According to r2SCAN+rVV10, the (11-23) Al₅BiSb₄ surface (R3m, No. 160) has an E_surf of 0.79 J/m².